Simulation summary

- cubic CaHg$_{3}$F$_{8}$ (Pm$\bar{3}$m): mBEEF formation energy referenced to the Fm$\bar{3}$m phases of CaF$_{2}$ and HgF$_{2}$ -0.711 meV/atom
- Ca3HgF8 (Pm-3m): HSE06 (remark: doubtful: it includes the strain energy of another functional's geometry) formation energy referenced to the Fm$\bar{3}$m phases of CaF$_{2}$ and HgF$_{2}$ 0.378 meV/atom
- tetragonal CaHgF$_{4}$ (P4/mmm): mBEEF formation energy referenced to the Fm$\bar{3}$m phases of CaF$_{2}$ and HgF$_{2}$ -0.203 meV/atom